First-principles data

formula & symmetry & functional & result \\
\hline
SiGe5 & P-4m2 & PET-OMAD-S (machine-learned potential) & mean lattice thermal conductivity at 300 K 28.94 W/(m K); lattice thermal conductivity across the c axis at 300 K 33.40 W/(m K); lattice thermal conductivity along the c axis at 300 K 20.02 W/(m K); mean lattice thermal conductivity at 300 K with a single isotope of each element 31.79 W/(m K) \\
MgAuO2 & C2/m & r2SCAN meta-GGA & volume 12.1 Å³/atom \\